Calculated properties

formula, space group, system, theory, surface energy γ [J m⁻²]
hexagonal HfAu2Al intermetallic, "P63/mmc, #194", "(10-10) facet, 11.4-Å-thick slab", PBEsol, 1.96
(11-20) trigonal TiSi2C3 surface, "P3m1, #156", 9.4-Å-thick slab, r2SCAN+rVV10, 2.56